{"compound": "interphase-boundary diffusion of Mg along the coincidence-matched Cu(111)/Ti(0001) interface", "system": "coincidence lattice with 4:3 surface cells, θ = 30°, ε(Ti) = -0.6%, -0.6%", "method": "r²SCAN", "remark": "this method missed its lab check; an idealized interface; may depend on the cell's width", "activation energy in the easiest direction minus the bulk value [eV]": -0.18, "minimum Qgb plus segregation energy, relative to lattice diffusion [eV]": -0.18}
{"compound": "lanthanum grain-boundary diffusion along the CSL Σ5 (210)[001] symmetric tilt boundary in face-centred cubic rhodium", "method": "RPBE", "remark": "the same calculation in r2SCAN missed its lab check; may depend on the cell's width", "activation energy in the easiest direction minus the bulk value [eV]": 0.53, "minimum Qgb plus segregation energy, relative to lattice diffusion [eV]": -2.58}
{"compound": "W diffusion along the Σ19 (116)[1-10] symmetric tilt grain boundary in bcc Mo", "method": "RPBE", "remark": "the same calculation in r2SCAN missed its lab check; may depend on the cell's width", "activation energy in the easiest direction minus the bulk value [eV]": -2.72, "minimum Qgb plus segregation energy, relative to lattice diffusion [eV]": -2.72}